First-principles data

Within rev-vdW-DF2, Ti(C2H5)F3 adsorbed on an aluminum-terminated γ-TiAl(110) slab is found to have a shortest bond from adsorbate Ti to surface Ti of 2.69 Å, a shortest bond from adsorbate Ti to surface Al of 2.74 Å, a shortest bond from adsorbate C to surface Al of 2.29 Å, a shortest bond from adsorbate F to surface Al of 1.85 Å, a longest Ti-C bond length within the adsorbate of 2.60 Å and a C-C bond length within the adsorbate of 1.54 Å.